{"compound": "AlLu3O6", "space_group": "Cmc21, orthorhombic", "system": "silicon on the aluminum site (Si_Al), optimal growth conditions for forming the defect", "method": "r2SCAN with HSE06 band edges", "remark": "further charges may be stable", "formation energy with Fermi level in mid gap [eV]": -0.99}
{"compound": "BiO6SbSn", "space_group": "P-31c, trigonal", "system": "tungsten on the antimony site (W_Sb), optimal growth conditions for forming the defect", "method": "r2SCAN with HSE06 band edges", "remark": "further charges may be stable", "formation energy with Fermi level in mid gap [eV]": 0.49}
{"compound": "BaSi(PO4)2", "space_group": "C2/m", "system": "Mn on Si's site, in the growth that favours it most", "method": "r2SCAN with HSE06 band edges", "formation energy with Fermi level in mid gap [eV]": -0.19}
{"compound": "CuNb3O8", "space_group": "P21/c, monoclinic", "system": "carbon on the oxygen site (C_O), Wyck. 4e, frac. coords 0.35 0.6 0.54, defect's lowest-energy growth limit", "method": "r2SCAN with HSE06 band edges", "remark": "further charges may be stable", "formation energy with Fermi level in mid gap [eV]": 5.84}
{"compound": "KNaO5SmTa", "space_group": "P4/nmm, tetragonal", "system": "potassium on the sodium site (K_Na), optimal growth conditions for forming the defect", "method": "r2SCAN with HSE06 band edges", "remark": "further charges may be stable", "formation energy with Fermi level in mid gap [eV]": 0.62}
{"compound": "cadmium germanium nitride (CdGeN2)", "space_group": "Pna21, orthorhombic", "system": "praseodymium on the cadmium site (Pr_Cd), chemical potentials set by the host's decomposition products", "method": "r2SCAN with HSE06 band edges", "remark": "further charges may be stable", "formation energy with Fermi level in mid gap [eV]": -0.20}
{"compound": "C18H12Lu2O14", "space_group": "P-1, triclinic", "system": "chlorine on the oxygen site (Cl_O), Wyckoff 2i, x = 0.36, y = 0.55, z = 0.33, at equilibrium with the decomposition phases", "method": "r2SCAN+rVV10 with HSE06 band edges", "remark": "further charges may be stable", "formation energy with Fermi level in mid gap [eV]": 1.52}
{"compound": "barium orthoarsenate (Ba3(AsO4)2)", "space_group": "R-3m, rhombohedral", "system": "gadolinium on the barium site (Gd_Ba), lattice site 3a (0 0 0), growth environment most favourable for its incorporation", "method": "r2SCAN with HSE06 band edges", "formation energy with Fermi level in mid gap [eV]": 0.86}
{"compound": "LaO12Y7", "space_group": "C2/c, monoclinic", "system": "oxygen self-interstitial (O_i), optimal growth conditions for forming the defect", "method": "r2SCAN with HSE06 band edges", "formation energy with Fermi level in mid gap [eV]": -0.04}
{"compound": "tungsten(VI) oxide (WO3)", "space_group": "P21/c, monoclinic", "system": "antimony on the tungsten site (Sb_W), optimal growth conditions for forming the defect", "method": "r2SCAN with HSE06 band edges", "formation energy with Fermi level in mid gap [eV]": 1.55}
{"compound": "V2O5", "space_group": "Cmcm", "system": "Mo on V's site, in equilibrium with the phases into which the crystal would decompose", "method": "r2SCAN+rVV10 with HSE06 band edges", "remark": "further charges may be stable", "formation energy with Fermi level in mid gap [eV]": 0.14}
{"compound": "ordered Cd0.5Zn0.5Se", "space_group": "Pmn21, orthorhombic", "system": "manganese on the zinc site (Mn_Zn), optimal growth conditions for forming the defect", "method": "r2SCAN+rVV10 with HSE06 band edges", "remark": "further charges may be stable", "formation energy with Fermi level in mid gap [eV]": 0.04}
{"compound": "IrO9V3", "space_group": "C2/c, monoclinic", "system": "silicon on the vanadium site (Si_V), at (0.12, 0.1, 0.18), Wyckoff 8f, defect E_form minimized over allowed chemical potentials", "method": "r2SCAN with HSE06 band edges", "remark": "further charges may be stable", "formation energy with Fermi level in mid gap [eV]": 1.29}
{"compound": "Mg2Mo3O8", "space_group": "P63mc, hexagonal", "system": "niobium on the molybdenum site (Nb_Mo), optimal growth conditions for forming the defect", "method": "r2SCAN with HSE06 band edges", "formation energy with Fermi level in mid gap [eV]": 1.05}
{"compound": "CdGa4Sb4Se", "space_group": "R3m", "system": "Mn on Ga's site, site 3a at 0 0 0.4, in the growth that favours it most", "method": "r2SCAN+rVV10 with HSE06 band edges", "remark": "further charges may be stable", "formation energy with Fermi level in mid gap [eV]": 0.43}
{"compound": "barium antimonate (BaSb2O6)", "space_group": "P-31m, trigonal", "system": "molybdenum on the antimony site (Mo_Sb), optimal growth conditions for forming the defect", "method": "r2SCAN with HSE06 band edges", "formation energy with Fermi level in mid gap [eV]": 0.39}
{"compound": "AgBaFSe", "space_group": "P4/nmm, tetragonal", "system": "manganese on the silver site (Mn_Ag), optimal growth conditions for forming the defect", "method": "r2SCAN with HSE06 band edges", "remark": "further charges may be stable", "formation energy with Fermi level in mid gap [eV]": 0.18}
{"compound": "AgAsTeO6", "space_group": "P-31c", "system": "Fe on Te's site, in equilibrium with the phases into which the crystal would decompose", "method": "r2SCAN with HSE06 band edges", "remark": "further charges may be stable", "formation energy with Fermi level in mid gap [eV]": 1.58}
{"compound": "Ba2InNbO6", "space_group": "Fm-3m", "system": "interstitial H, in the growth that favours it most", "method": "r2SCAN with HSE06 band edges", "formation energy with Fermi level in mid gap [eV]": 0.98}
{"compound": "calcium metavanadate (CaV2O6)", "space_group": "C2/m, monoclinic", "system": "silicon on the vanadium site (Si_V), optimal growth conditions for forming the defect", "method": "r2SCAN with HSE06 band edges", "remark": "further charges may be stable", "formation energy with Fermi level in mid gap [eV]": 2.59}
{"compound": "6H-perovskite Ba3MgO9Sb2", "system": "tungsten on the antimony site (W_Sb), optimal growth conditions for forming the defect", "method": "r2SCAN with HSE06 band edges", "formation energy with Fermi level in mid gap [eV]": -0.16}
{"compound": "orthorhombic barium indate", "system": "fluorine on the oxygen site (F_O), Wyckoff position 8c at (0.01, 0.75, 0.25), growth conditions giving the defect its lowest formation energy", "method": "r2SCAN with HSE06 band edges", "remark": "further charges may be stable", "formation energy with Fermi level in mid gap [eV]": -0.19}
{"compound": "cubic perovskite barium tin oxide", "system": "lanthanum on the barium site (La_Ba), optimal growth conditions for forming the defect", "method": "r2SCAN with HSE06 band edges", "remark": "further charges may be stable; Its formation energy is below zero at every Fermi level, so either the crystal takes up this defect in bulk, or a competing phase that would limit it isn't listed", "formation energy with Fermi level in mid gap [eV]": -1.37}
{"compound": "Ba2Na2O2S4U", "space_group": "P-1, triclinic", "system": "potassium on the barium site (K_Ba), optimal growth conditions for forming the defect", "method": "r2SCAN with HSE06 band edges", "remark": "further charges may be stable", "formation energy with Fermi level in mid gap [eV]": 0.24}
{"compound": "Al2MgN4Si", "space_group": "I-42m, tetragonal", "system": "titanium on the aluminum site (Ti_Al), optimal growth conditions for forming the defect", "method": "r2SCAN with HSE06 band edges", "remark": "further charges may be stable", "formation energy with Fermi level in mid gap [eV]": 0.52}
{"compound": "Ti3O3N2", "space_group": "Cmcm", "system": "O on N's site, in equilibrium with the phases into which the crystal would decompose", "method": "r2SCAN with HSE06 band edges", "remark": "further charges may be stable", "formation energy with Fermi level in mid gap [eV]": -0.80}
{"compound": "monoclinic hafnia", "space_group": "P21/c, monoclinic", "system": "scandium on the hafnium site (Sc_Hf), optimal growth conditions for forming the defect", "method": "r2SCAN with HSE06 band edges", "formation energy with Fermi level in mid gap [eV]": -0.39}
{"compound": "ordered Mg0.75Hg0.25O", "space_group": "Cmmm, orthorhombic", "system": "mercury on the magnesium site (Hg_Mg), 4f position, fractional coordinates 0.25, 0.25, 0.5, host decomposition products as atomic reservoirs", "method": "r2SCAN with HSE06 band edges", "formation energy with Fermi level in mid gap [eV]": 0.21}
{"compound": "GeO8Ti3", "space_group": "C222, orthorhombic", "system": "germanium self-interstitial (Ge_i), optimal growth conditions for forming the defect", "method": "r2SCAN with HSE06 band edges", "remark": "further charges may be stable", "formation energy with Fermi level in mid gap [eV]": -3.03}
{"compound": "Ba5O6Sr", "space_group": "C2/m, monoclinic", "system": "barium self-interstitial (Ba_i), optimal growth conditions for forming the defect", "method": "r2SCAN with HSE06 band edges", "remark": "further charges may be stable", "formation energy with Fermi level in mid gap [eV]": 0.92}
{"compound": "AuSbO3", "space_group": "C2/m", "system": "Au on Sb's site, in equilibrium with the phases into which the crystal would decompose", "method": "r2SCAN with HSE06 band edges", "remark": "The perfect crystal gains by a distortion that a defect or a carrier set off in another calculation, so it is probably unstable at 0 K, and these numbers are for the undistorted form", "formation energy with Fermi level in mid gap [eV]": 1.35}
{"compound": "LaSiBO5", "space_group": "P31", "system": "Al on Si's site, in the growth that favours it most", "method": "r2SCAN with HSE06 band edges", "remark": "further charges may be stable", "formation energy with Fermi level in mid gap [eV]": -0.43}